WC gives Zn4SSe2Te (Pmm2) an elastic Debye temperature θD of 256.3 K.

PBEsol predicts that kesterite Ag2ZnSiS4 has an elastic Debye temperature θD of 265.7 K.

PBEsol predicts that MgCd2Sc6Ga3 (C2/m) has an elastic Debye temperature θD of 345.9 K.

PBEsol predicts that Pd3NiAu2 (P4/mmm) has an elastic Debye temperature θD of 264.3 K.